DFT results

formula & system & method & remark & result \\
\hline
orthorhombic (Pca2_1) ZrO$_{2}$(111) ferroelectric capacitor with Ru(0001) electrodes at zero bias & 6 cation planes thick, hcp Ru strained to fit the film, abrupt single-domain model, polarization counted from cubic fluorite, with 1/2 O removed and 1/2 N added for each outermost cation at its top interface, polarized away from the top interface & PBEsol with a finer k-mesh on r2SCAN+rVV10 geometries & not checked against measurements; includes any change in the interface's reconstruction & energy change from the stoichiometric interface (relative to O2 and N2 at 0 K, uncorrected) 2.04 eV per O replaced \\
polar orthorhombic Hf$_{0.5}$Zr$_{0.5}$O$_{2}$(111) thin film (space group Pca2_1) with rhodium (111) top and bottom electrodes shorted together & 6 cation planes thick, ordered alloy, fcc Rh strained to fit the film, abrupt single-domain model, polarization counted from cubic fluorite, with 1/2 O removed and 1/2 F added for each outermost cation at its top interface, polarized toward the top interface & PBEsol with a finer k-mesh on r2SCAN+rVV10 geometries & not checked against measurements; includes any change in the interface's reconstruction & energy change from the stoichiometric interface (relative to O2 and F2 at 0 K, uncorrected) -0.29 eV per O replaced \\
polar orthorhombic Hf$_{0.5}$Zr$_{0.5}$O$_{2}$(111) thin film (space group Pca2_1) with iridium (111) top and bottom electrodes shorted together & 6 cation planes thick, ordered alloy, fcc Ir strained to fit the film, abrupt single-domain model, polarization counted from cubic fluorite, with 1/2 O removed and 1/2 N added for each outermost cation at its top interface, polarized toward the top interface & r2SCAN+rVV10 & not checked against measurements; includes any change in the interface's reconstruction & energy change from the stoichiometric interface (relative to O2 and N2 at 0 K, uncorrected) 2.71 eV per O replaced \\
short-circuited TiN(111)/Hf$_{0.5}$Zr$_{0.5}$O$_{2}$(001)/TiN(111) capacitor with a polar Pca2_1 film and Ti-terminated electrodes & 8 cation planes thick, ordered alloy, rock-salt TiN strained to fit the film, abrupt single-domain model, polarization counted from cubic fluorite, with 1/2 O removed and 1/2 F added for each outermost cation at its top interface, polarized toward the top interface & spin-polarized r2SCAN+rVV10 on geometries relaxed without spin & not checked against measurements; the reference film became distorted at an interface; includes any change in the interface's reconstruction & energy change from the stoichiometric interface (relative to O2 and F2 at 0 K, uncorrected) 0.66 eV per O replaced \\
orthorhombic (Pca2_1) HfO$_{2}$(001) ferroelectric capacitor with Mo(110) electrodes at zero bias & 8 cation planes thick, bcc Mo strained to fit the film, abrupt single-domain model, polarization counted from cubic fluorite, with 1/2 O removed and 1/2 N added for each outermost cation at its top interface, polarized away from the top interface & LDA on r2SCAN+rVV10 geometries & not checked against measurements; includes any change in the interface's reconstruction & energy change from the stoichiometric interface (relative to O2 and N2 at 0 K, uncorrected) 2.04 eV per O replaced \\